DFT results

ZnGa3Al12 (space group P4/mmm) was studied in r2SCAN, where its mean Bader charge (Zn) equals -0.61 e, its mean Bader charge (Ga) equals -0.89 e and its mean Bader charge (Al) equals 0.27 e.
KPu2F8 (space group C2/m) was studied in r2SCAN+U, where its sizes of spin moments (with spin-orbit coupling, Pu) equals 3.86 μB and its net spin moment (with spin-orbit coupling) equals 8.68 μB per formula unit.
Within r2SCAN, FeLa₃ (space group P-1, #2) is found to have a nearest neighbours (La–Fe) of 2.24 Å.
Within HSE06, Pb₃RaCl₈ (space group Pm-3m, #221) is found to have a theoretical band gap of 4.3 eV.
Within r2SCAN+rVV10, the 119Sn Mössbauer spectrum of ordered Sn₀.₅Ge₀.₅Sb (space group R-3m, #166) is found to have an isomer shift against CaSnO3 or SnO2 (Sn) of 2.46 mm/s, a quadrupole splitting (Sn) of 0.09 mm/s, a field gradient Vzz (Sn) of -1.11 ×10²¹ V/m² and a field gradient's asymmetry (Sn) of 0.00.
SbPOF₈ (space group P2₁/c, #14) was studied in r2SCAN+rVV10, where its nearest neighbours (P–O) equals 1.47 Å, its nearest neighbours (P–F) equals 1.50 Å and its nearest neighbours (Sb–F) equals 1.87 Å.
NiFeB (space group Pnma, #62) was studied in r2SCAN, where its mean Bader charge (Fe) equals 0.65 e, its mean Bader charge (Ni) equals -0.15 e and its mean Bader charge (B) equals -0.50 e.
Ni₃BaAs₂ (space group C2/m, #12) was studied in r2SCAN, where its volume equals 18 Å³ per atom.
Within r2SCAN+rVV10, Sn₂MgSe₄ (space group C2/m, #12) is found to have a bulk over shear modulus of 1.71, a longitudinal sound speed of 3.77 km/s, a transverse sound speed of 2.16 km/s, a mean sound speed of 2.40 km/s, a Debye temperature of 244 K and a minimum lattice thermal conductivity of 0.53 W/(m K).
Within r2SCAN, InNb₄Ta₃ (space group P4/mmm, #123) is found to have a shear modulus of 52.3 GPa, a Young's modulus of 143 GPa, a Poisson ratio of 0.36, a density of 11.6 g/cm³, a hydrostatic bulk modulus of 176 GPa and a universal anisotropy index of 0.07.
Within r2SCAN+rVV10, TlKAs₂ (space group Pm, #6) is found to have a states at Fermi level with spin-orbit coupling of 0.10 per eV per atom.
Within r2SCAN, NiMo₂TiP₄ (space group P-3m1, #164) is found to have a colour CIELAB (L*) of 76, a colour CIELAB (a*) of -2, a colour CIELAB (b*) of -2 and a colour CIELAB (C*) of 3.